## (110)-oriented AuPt5 surface (P4/mmm), 7.9 Å thin film
PBEsol results
N(E) within ~0.2 eV of E_F: 1.476 states/eV per atom

## (11-20)-oriented ZnGdPO surface (R-3m), 9.7 Å thin film
MACE-MPA-0 (machine-learned potential) results
surface energy γ: 1.03 J/m2

## Cd2Zn2SeTe3 (P3m1), Bi substituting for Te (site 2 of 3), 1 in 12
PET-OMat-S (machine-learned potential) results
substitution energy E_sub: 1.75 eV

## (001)-oriented Cs3H2F surface (Immm), 6.5 Å thin film
HISS+SOC results
conduction band minimum below the vacuum level: 0.76 eV

## (010)-oriented GeSiCSn surface (Pmm2), 13.2 Å thin film
HSE06 results
remark: doubtful: it includes the strain energy of another functional's geometry
surface energy γ: 1.14 J/m2

## InCuMgTe3 (Cm), Cd-for-In substitution (Cd_In), substituted fraction x = 1/6
LDA results
substitution energy E_sub: 0.47 eV

## NbTa2Hf2C5 (I4/mmm), neutral Ta vacancy defect (Vac_Ta), vs. pure elements, 50 atoms/cell
MACE-MPA-0 (machine-learned potential) results
defect formation enthalpy ΔH_f: 4.91 eV

## (100)-oriented Mo2Ta6Hf surface (C2/m), 9.8 Å thin film
SCAN+rVV10 results
N(E) within ~0.2 eV of E_F: 1.032 states/eV per atom